TM run on tetragonal SiS2 finished: formation enthalpy = -0.7 eV atom⁻¹ [measured: SiS2 (Ibam): formation enthalpy = -250.6 kJ/mol, or -0.8658 eV/atom (298 K)]
r²SCAN+D3(BJ)-ATM run on Ruddlesden–Popper Sr3Ti2O7 finished: formation enthalpy = -3.4 eV atom⁻¹
r²SCAN+rVV10 run on rock-salt PbTe (space group Fm-3m), +1.2% uniaxial strain along [111] finished: E_strain = 0.594 meV atom⁻¹, uniaxial tensile stress (negative in compression) = 0.500 GPa
DFT (r2SCAN) run on SnSiO4 (space group Pmn21) finished: volumetric mass density = 5.917 g/cm3, mean nearest-neighbour distance = 1.854 Å, unit-cell parameter a = 2.952 Å, lattice constant b = 9.064 Å, c lattice constant = 4.421 Å, average nearest-neighbor distance at the 6-coordinate Si site = 1.835 Å
DFT (r2SCAN) run on LaScIn2O6 (space group R-3), [11-20] axis strained uniaxially by -0.8% (remark: without LO-TO splitting) finished: maximum zone-center phonon frequency (no LO-TO splitting) = 594 cm-1
DFT (r2SCAN) run on Rh3Cd2Sb (space group P-3m1), constrained to the Rh3Zn2Sb lattice finished: average DOS within approximately ±0.2 eV of the Fermi level = 0.546 states/eV per atom
DFT (PBEsol) run on In2Ga2AlN5 (space group R3m) finished: speed of sound (shear waves, polycrystal) = 3.560 km s⁻¹, elastic Debye temperature θ_D = 506.1 K
hybrid DFT (HSE06) run on MgZn4SSe4 (space group I-4m2), constrained to the CdZn4SSe4 lattice finished: calculated direct band gap = 2.594 eV